DFT results

We ran r²SCAN+rVV10 on RbTeS3 (P-1, No. 2) and found that its calculated change in the smallest direct energy gap per unit volumetric strain is 2.42 eV and its bulk modulus (K) is 12.1 GPa.
When K2BaIrO5 (Immm, No. 71) is calculated with DFT-r2SCAN, the average volume per atom is 16.0 Å³/atom.
When Ca3FeRhO6 (R-3c, No. 167) is calculated with r²SCAN+U, the number of electrons in occupied 3d states per Fe atom is 5.8, the centroid of the occupied Fe 3d PDOS (E_VBM = 0) is -6.32 eV, the number of electrons in occupied 4d states per Rh atom is 7.3, the centroid of the occupied Rh 4d PDOS (E_VBM = 0) is -2.70 eV, the number of electrons in occupied 2p states per O atom is 5.2 and the centroid of the occupied O 2p PDOS (E_VBM = 0) is -3.42 eV.
We ran DFT-r2SCAN on FeNi (C2/m, No. 12) and found that its real part of the relative permittivity at 633 nm is -7.6 and its dielectric loss factor ε″ at 633 nm wavelength is 25.
When CaAcAsTe (R3m) is calculated with r²SCAN+rVV10 shifted to the HSE06 gap, the long-wavelength refractive index is 2.81, the high-frequency dielectric constant is 7.91, the refractive index n (λ = 589 nm) is 3.62, the long-wavelength Δn is 0.041, the birefringence (λ = 589 nm) is 0.036 and the direct optical absorption onset E_onset at 1 μm⁻¹ is 2.01 eV.
We ran DFT-r2SCAN on Sr2Pd6GeBi (C2/m) and found that its unscreened free-carrier plasma energy ħω_p is 3.04 eV, its minimum Drude plasma frequency over polarization directions is 2.43 eV, its lowest plasmon excitation energy is 9.35 eV, its solar-weighted absorptance of an optically thick sample is 46 %, its T_vis of a 10 nm film is 28 % and its width of the photon-energy range with hyperbolic dispersion is 0.00 eV.
When Hf2Zr4Sn3C3 (C2/c, No. 15) is calculated with DFT-r2SCAN, the average Bader volume per Hf atom is 14.0 Å^3, the average Bader volume per Zr atom is 14.1 Å^3, the average Bader volume per Sn atom is 28.4 Å^3 and the average Bader volume per C atom is 14.8 Å^3.
We ran DFT-HSE06 on SiO2 (I-42d, No. 122) and found that its calculated bandgap energy is 7.72 eV. As measured, SiO2 (amorphous, fused silica) has a band gap of 9.0 eV (298 K).